First-principles data

## Fe7Ni3 in C2/m
HSE results
theoretical band gap Eg: 0.00 eV

## MgNiSn2O6 in R3, AFM, alternating (0001) planes
r2SCAN50 results
theoretical band gap Eg: 8.00 eV

## NbW3Se5Te3 in P3m1, +3% uniaxial strain along [0001], other dimensions held
HSE results
theoretical band gap Eg: 0.00 eV

## ordered GaSb0.25As0.75 in Cm, ε_[001] = -1.5%, uniaxial
r²SCAN results
theoretical band gap Eg: 0.23 eV
observed: GaSb0.25As0.75 (alloy, F-43m): band gap 1.08 eV (film, 300 K, photoemission)